Calculated properties

According to HSE06+BSE, Si2CN4 (space group Aea2) has a lowest direct exciton binding energy of 1.423 eV and a BSE refractive index at 589 nm of 1.880.
According to PBEsol, Ba2ZrSnO6 (space group Fm-3m) has a V/N of 14.3 Å³/atom.
According to r²SCAN+rVV10, BaGa2H6 (barium gallium hydride) (space group R3m) (remark: doubtful) has a CBM effective mass of 1.23 m0.
According to r2SCAN, Ca2Co4B4ON (space group Cmmm) has a polycrystalline longitudinal elastic wave velocity vl of 7.895 km s⁻¹, a transverse sound velocity vt of the polycrystalline aggregate of 4.338 km s⁻¹ and a Debye temperature derived from elastic moduli of 663.1 K.
According to WC, intermetallic Ru2Ni (space group I4/mmm) has an electronic DOS in a window of about ±0.2 eV centered on the Fermi energy of 1.225 states/eV per atom and an average Fermi velocity of 3.719 10⁵ m/s.
According to PBEsol, ScInWO6 (scandium indium tungsten oxide) (space group P-31c) has a V/N of 11.9 Å³/atom.
According to r2SCAN, Ti4NbMo3N4 (titanium niobium molybdenum nitride) (space group I4mm) has a V/N of 12.1 Å³/atom.
According to HSE06, Ti3InN (titanium indium nitride) (space group Cmmm) has a calculated energy band gap of 0.00 eV.